First-principles data

With PET-OMAD-S (machine-learned potential), we obtain for La3In3Se2S4 (P1) a B_0 of 28 GPa. With PBEsol, we obtain for ZrNiSi3 (P2/m) a B_0 of 159 GPa. Calculations on SrPd2CdAl (I-4m2) with HSE06 yield a B_0 of 70 GPa. Calculations on Dy6Al2O (Fm-3m) with MACE-MPA-0 (machine-learned potential) yield a B_0 of 67 GPa. With MACE-MPA-0 (machine-learned potential), we obtain for MgBeZn2O4 (I-42m) a B_0 of 130 GPa. With r2SCAN, we obtain for ZrPd2Sb (P63/mmc) a B_0 of 149 GPa. With PET-OMat-S (machine-learned potential), we obtain for Lu4ZrAg5 (P4/mmm) (lattice fixed to that of Sc4ZrAg5) a B_0 of 113 GPa. Calculations on C5H8BrIN2OSe (P-1) with SevenNet-l3i5+D3(BJ) (machine-learned potential) yield a B_0 of 13 GPa. Calculations on Cs2NaYbI6 (Fm-3m) with PBEsol yield a B_0 of 14 GPa. Calculations on RhCo3 (Imm2) with PBEsol yield a B_0 of 241 GPa. With MACE-MPA-0+D3(BJ) (machine-learned potential), we obtain for Ba2Pd2SeS3 (P-1) a B_0 of 45 GPa. Calculations on Rh2In2Sn (P-3m1) with HSE06 yield a B_0 of 138 GPa.